First-principles data

[r2SCAN] P substituting for Si at the coincidence interface of Si-terminated CoSi2(111) with Si-terminated 3C-SiC(111), one solute atom per 1.10 nm², matched at 9:13 surface cells, rotated by 13.9°, SiC strained by 1.5% and 1.5% (remark: not checked against measurements; an idealized interface, with no sites tried inside the SiC): E_FS^seg, bulk CoSi2 substitutional site to CoSi2 fracture surface (negative if bound) = -0.91 eV
[r2SCAN] substitutional Sb at a Si site of the coincidence interface joining Si-terminated CoSi2(111) to body-centred cubic Ta(110), interfacial solute density of one atom per 1.22 nm², 5:8 surface cells in coincidence at 24.7°, tantalum layer strained by 0.5% and -1.5% (remark: not checked against measurements; an idealized interface, with no sites tried inside the Ta; the conductor would break within itself first): E_FS^seg, bulk CoSi2 substitutional site to CoSi2 fracture surface (negative if bound) = -2.42 eV